DFT results

monoclinic HfO2, F-H pair (F_i–H_i), charge state 0, C1 symmetry | RPBE at r2SCAN's lattice | bond length r(H–O) in the defect centre 0.976 Å | H···O distance from the defect H atom to the nearest acceptor it points toward 1.881 Å | smallest bond length r(F–Hf) at the defect centre 2.119 Å